DFT results

DFT-r2SCAN predicts that TaMo$_3$ [P4/nmm] has a formation energy of -0.1 eV/atom.